First-principles data

formula, symmetry, method, result
Ga6Ag2Mg, P6/mmm, r2SCAN, mean Bader basin volume (Mg) 6.7 Å³; mean Bader basin volume (Ag) 18.5 Å³; mean Bader basin volume (Ga) 19.4 Å³
Th3P4-type trizirconium tetranitride, -, r2SCAN, field gradient Vzz (Zr) 13.0 ×10²¹ V/m²; field gradient's asymmetry (Zr) 0.00; quadrupole coupling size (Zr) 55.1 MHz; highest NQR line (Zr) 16.5 MHz; field gradient Vzz (N) 0.83 ×10²¹ V/m²; field gradient's asymmetry (N) 0.00
hafnium sulphate, Pnma, r2SCAN, bulk modulus 88 GPa
Al3Rh2NiZrHf2, Amm2, r2SCAN, states at Fermi level with spin-orbit coupling 0.49 per eV per atom; cohesive energy with spin-orbit coupling 5.67 eV/atom